- amorphous InGaZnO4, O atom (neighbours Ga at 1.87 Å (which has 4 O), Zn at 1.89 Å (4 O), Zn at 1.96 Å (4 O); 2.54 Å from the defect) at an O vacancy (charge 0; the missing O was bonded to 1 In and 3 Zn; nearest metals In at 1.6 Å, Zn at 1.8 Å, Zn at 2.2 Å, Zn at 2.6 Å and In at 3.2 Å): HSE06 ΔSCF on r2SCAN geometries (remark: not checked against measurements; a learned potential made the glass) core-level O 1s binding-energy shift (relative to its element's mean in the defect-free film) -0.45 eV